Simulation summary

With rev-vdW-DF2//r²SCAN+rVV10, we obtain for the reaction In(py)* + pyridine(g) → In(py)2* (py = pyridine) at a top In atom (originally bonded to 6 F) on InF3(01-12) (1.17 nm² cell) (remark: not checked against measurements; a state may be metastable; crowded by its periodic images) a ligand-uptake reaction energy of -0.79 eV.